Computed values

Crystal, Space group, Theory, Volume per atom [Å^3/atom]
MoNi4Rh4, "I4/mmm, no. 139", DFT-PBE, 12.8